B6 Mo2 W1 in R-3m by r²SCAN (remark: doubtful: the cell and its end members may not have kept one structure) → formation energy referenced to the P6/mmm phases of MoB2 and WB2 -17.80 meV atom⁻¹